Relaxed structures from a DFT study of these cases:
- a 2-atom Mg cluster on TiN(111), with a full layer of NH in the places of the next N
- a single Mg adatom on TiN(111), with a full layer of NH in the places of the next N
- a 3-atom Mg cluster on TiN(111), with a full layer of NH in the places of the next N
- a 4-atom Mg cluster on TiN(111), with a full layer of NH in the places of the next N

They can include metastable forms and reference structures, such as a clean host or a free molecule. Learned potentials proposed many of the starting structures, and made any amorphous part.

A slab (H12Mg4N48O12Ti48, net moment 0.7 μB), relaxed in RPBE with the first 48 atoms held:
124
Lattice="10.3475 0 0 -5.1737 8.9612 0 0 0 28.9" pbc="T T F"
O 1.725 0 2
O 6.898 0 2
O -0.862 1.494 2
O 4.311 1.494 2
O 1.725 2.987 2
O 6.898 2.987 2
O -0.862 4.481 2
O 4.311 4.481 2
O -3.449 5.974 2
O 1.725 5.974 2
O -0.862 7.468 2
O 4.311 7.468 2
Ti 3.449 0 2.95
Ti 8.623 0 2.95
Ti 0.862 1.494 2.95
Ti 6.036 1.494 2.95
Ti -1.725 2.987 2.95
Ti 3.449 2.987 2.95
Ti 0.862 4.481 2.95
Ti 6.036 4.481 2.95
Ti -1.725 5.974 2.95
Ti 3.449 5.974 2.95
Ti -4.312 7.468 2.95
Ti 0.862 7.468 2.95
N 0 0 4.17
N 5.174 0 4.17
N 2.587 1.494 4.17
N 7.761 1.494 4.17
N 0 2.987 4.17
N 5.174 2.987 4.17
N -2.587 4.481 4.17
N 2.587 4.481 4.17
N 0 5.974 4.17
N 5.174 5.974 4.17
N -2.587 7.468 4.17
N 2.587 7.468 4.17
Ti 1.725 0 5.389
Ti 6.898 0 5.389
Ti -0.862 1.494 5.389
Ti 4.311 1.494 5.389
Ti 1.725 2.987 5.389
Ti 6.898 2.987 5.389
Ti -0.862 4.481 5.389
Ti 4.311 4.481 5.389
Ti -3.449 5.974 5.389
Ti 1.725 5.974 5.389
Ti -0.862 7.468 5.389
Ti 4.311 7.468 5.389
N 3.444 0.002 6.639
N 0.857 1.492 6.64
N 6.031 1.498 6.639
N 3.451 2.99 6.644
N 8.622 2.986 6.641
N 0.867 4.48 6.648
N 6.044 4.481 6.644
N -1.72 5.973 6.645
N 3.455 5.976 6.646
N 0.859 7.468 6.643
N 6.037 7.464 6.64
N 3.443 8.959 6.637
Ti 5.159 0.014 7.882
Ti 2.575 1.494 7.876
Ti 7.749 1.484 7.882
Ti -0.013 2.986 7.893
Ti 5.177 3.004 7.899
Ti -2.559 4.478 7.905
Ti 2.609 4.494 7.91
Ti 0.006 5.97 7.91
Ti 5.193 5.96 7.902
Ti -2.587 7.474 7.885
Ti 2.575 7.465 7.891
Ti 5.162 8.948 7.876
N 6.895 0.004 9.113
N 4.308 1.497 9.113
N 9.48 1.492 9.113
N 1.724 3.006 9.119
N 6.904 2.994 9.124
N -0.866 4.477 9.143
N 4.325 4.482 9.149
N -3.441 5.965 9.124
N 1.732 5.978 9.139
N 4.304 7.449 9.121
N -0.858 7.465 9.124
N -3.453 8.959 9.114
Ti 8.647 0.029 10.332
Ti 0.883 1.473 10.322
Ti 6.055 1.478 10.327
Ti 3.471 2.945 10.331
Ti 0.849 4.476 10.301
Ti -1.769 5.976 10.346
Ti -4.297 7.485 10.329
Ti 0.886 7.513 10.331
Ti 8.608 2.965 10.38
Ti 6.04 4.477 10.364
Ti 3.478 5.997 10.35
Ti -1.715 8.955 10.367
N 5.173 0.007 11.482
N 2.577 1.499 11.476
N 7.757 1.479 11.487
N 0.004 2.996 11.54
N -2.587 7.472 11.49
N -5.169 8.96 11.47
N 5.155 3.009 11.586
N -2.533 4.477 11.611
N 2.548 4.466 11.615
N 5.161 5.942 11.592
N 2.588 7.458 11.572
N -0.005 6.013 11.663
H -0.535 6.758 12.143
H 2.153 3.711 12.197
H 2.973 8.016 12.347
H 5.447 2.407 12.367
H 0.295 2.458 12.372
H 7.179 4.511 12.419
H 5.412 6.541 12.389
H 0.058 0.042 12.49
H 5.205 0.042 12.504
H 2.628 1.425 12.496
H 7.771 1.479 12.509
H -2.661 7.518 12.509
Mg -0.798 4.418 12.891
Mg 4.291 4.455 12.902
Mg 1.741 6.053 12.852
Mg 1.752 3.985 14.97

A slab (H12Mg4N48O12Ti48, net moment 0.5 μB), relaxed in PBEsol with the first 48 atoms held:
124
Lattice="10.3475 0 0 -5.1737 8.9612 0 0 0 28.9" pbc="T T F"
O 1.725 0 2
O 6.898 0 2
O -0.862 1.494 2
O 4.311 1.494 2
O 1.725 2.987 2
O 6.898 2.987 2
O -0.862 4.481 2
O 4.311 4.481 2
O -3.449 5.974 2
O 1.725 5.974 2
O -0.862 7.468 2
O 4.311 7.468 2
Ti 3.449 0 2.95
Ti 8.623 0 2.95
Ti 0.862 1.494 2.95
Ti 6.036 1.494 2.95
Ti -1.725 2.987 2.95
Ti 3.449 2.987 2.95
Ti 0.862 4.481 2.95
Ti 6.036 4.481 2.95
Ti -1.725 5.974 2.95
Ti 3.449 5.974 2.95
Ti -4.312 7.468 2.95
Ti 0.862 7.468 2.95
N 0 0 4.17
N 5.174 0 4.17
N 2.587 1.494 4.17
N 7.761 1.494 4.17
N 0 2.987 4.17
N 5.174 2.987 4.17
N -2.587 4.481 4.17
N 2.587 4.481 4.17
N 0 5.974 4.17
N 5.174 5.974 4.17
N -2.587 7.468 4.17
N 2.587 7.468 4.17
Ti 1.725 0 5.389
Ti 6.898 0 5.389
Ti -0.862 1.494 5.389
Ti 4.311 1.494 5.389
Ti 1.725 2.987 5.389
Ti 6.898 2.987 5.389
Ti -0.862 4.481 5.389
Ti 4.311 4.481 5.389
Ti -3.449 5.974 5.389
Ti 1.725 5.974 5.389
Ti -0.862 7.468 5.389
Ti 4.311 7.468 5.389
N 3.445 0.001 6.596
N 8.619 -0.001 6.595
N 0.858 1.492 6.597
N 6.032 1.496 6.596
N 3.451 2.989 6.601
N 8.622 2.986 6.598
N 0.866 4.481 6.604
N 6.043 4.481 6.6
N -1.722 5.974 6.601
N 3.455 5.977 6.602
N -4.311 7.465 6.597
N 0.86 7.469 6.6
Ti 5.16 0.011 7.814
Ti 2.577 1.492 7.808
Ti 7.751 1.486 7.813
Ti -0.013 2.984 7.82
Ti 5.179 3 7.825
Ti -2.566 4.477 7.83
Ti 2.606 4.493 7.834
Ti 0.003 5.973 7.833
Ti 5.191 5.963 7.829
Ti -2.587 7.474 7.817
Ti 2.579 7.468 7.819
Ti 5.163 8.949 7.81
N 6.897 0.007 9.011
N 4.31 1.493 9.011
N 9.481 1.49 9.012
N 1.722 3.003 9.012
N 6.904 2.992 9.02
N -0.87 4.477 9.032
N 4.327 4.481 9.039
N -3.444 5.967 9.02
N 1.731 5.981 9.028
N -0.86 7.468 9.022
N 4.307 7.453 9.02
N -3.452 8.957 9.017
Ti 8.646 0.027 10.204
Ti 0.881 1.474 10.191
Ti 6.054 1.478 10.198
Ti 3.468 2.944 10.184
Ti 8.608 2.96 10.236
Ti 0.848 4.479 10.158
Ti 6.045 4.475 10.222
Ti -1.77 5.979 10.204
Ti 3.476 5.996 10.204
Ti -4.298 7.483 10.203
Ti 0.883 7.515 10.19
Ti -1.718 8.958 10.238
N 5.174 0.002 11.328
N 2.575 1.509 11.323
N 7.757 1.479 11.331
N -2.583 7.466 11.337
N -5.171 8.959 11.321
N 0.01 3.001 11.368
N 5.155 3.007 11.413
N -2.533 4.476 11.438
N 2.546 4.469 11.432
N 5.157 5.936 11.425
N 2.585 7.452 11.405
N -0.007 6.008 11.479
H 2.154 3.685 11.996
H -0.537 6.769 11.952
H 5.432 2.404 12.205
H 0.312 2.476 12.214
H 7.171 4.511 12.246
H 5.403 6.542 12.226
H 2.976 8.014 12.181
H 0.069 0.069 12.343
H 5.215 0.037 12.353
H 2.631 1.453 12.351
H 7.781 1.495 12.356
H -2.658 7.511 12.359
Mg 1.733 6.038 12.629
Mg -0.798 4.423 12.663
Mg 4.28 4.448 12.674
Mg 1.766 3.848 14.579
